First-principles data

| Crystal | Symmetry | Functional | Average Cs-site bond length (6 nearest neighbors) [Å] |
|---|---|---|---|
| CsSbSe₂ | P2/c | PBE | 3.720 |